Computed values

Calculations on CaAl2Si2-type BaMg2As2 (P-3m1) with derived from a search for surface states (r2SCAN) yield a surface band gap as a percentage of the bulk gap at the semi-local level of 100 %.